Simulation summary

Crystal	Space group	System	Functional	Remark	Result
NiRhCa$_{2}$Ge$_{2}$	No. 115	-	r2SCAN+rVV10	-	density of states N(E) averaged over approximately E$_{F}$ ± 0.4 eV 0.733 states/eV per atom
niobium monosulfide (NbS)	No. 156	boron substituting for sulfur, 1 in 18	GAM	-	density of states N(E) averaged over approximately E$_{F}$ ± 0.4 eV 0.604 states/eV per atom
Pd2Ag7	P-62m	neutral Pd vacancy, 27-atom cell	r²SCAN	-	density of states N(E) averaged over approximately E$_{F}$ ± 0.4 eV 0.276 states/eV per atom
AuCoSr$_{2}$N	No. 123	silver substituting for gold, 1 in 6	PBEsol	-	density of states N(E) averaged over approximately E$_{F}$ ± 0.4 eV 0.439 states/eV per atom
V3MoO6	R3	N substituting for O (site 2 of 2), 1 in 24	r²SCAN	doubtful	density of states N(E) averaged over approximately E$_{F}$ ± 0.4 eV 0.410 states/eV per atom; spin polarization around the Fermi energy 69.44 %; total spin moment m$_{s}$ of the cell 13 μB; largest local spin magnetic moment μ$_{spin}$ 1.583 μB
Pt2NiSi4	R-3m	neutral Si vacancy (9-fold site), 28-atom cell	BEEF-vdW	-	density of states N(E) averaged over approximately E$_{F}$ ± 0.4 eV 0.374 states/eV per atom
NiNb$_{2}$Si$_{2}$	No. 71	neutral vacant niobium site, 35-atom cell	LDA	-	density of states N(E) averaged over approximately E$_{F}$ ± 0.4 eV 0.440 states/eV per atom
Sc$_{2}$SbBi	No. 57	-	N12	-	density of states N(E) averaged over approximately E$_{F}$ ± 0.4 eV 0.336 states/eV per atom
BaAu11Zn	C2/m	-	AM05	-	density of states N(E) averaged over approximately E$_{F}$ ± 0.4 eV 0.285 states/eV per atom
B2 cobalt aluminide	-	nickel substituting for cobalt, 1 in 16	HSE06	-	density of states N(E) averaged over approximately E$_{F}$ ± 0.4 eV 0.286 states/eV per atom
MnNiCu2	I-4m2	neutral Ni-on-Mn antisite, 32-atom cell	PBEsol	-	density of states N(E) averaged over approximately E$_{F}$ ± 0.4 eV 0.523 states/eV per atom; spin polarization around the Fermi energy -10.63 %; total spin moment m$_{s}$ of the cell 28.89 μB; largest local spin magnetic moment μ$_{spin}$ 3.411 μB
W$_{3}$VC$_{4}$	No. 42	-	r2SCAN-L	-	density of states N(E) averaged over approximately E$_{F}$ ± 0.4 eV 0.463 states/eV per atom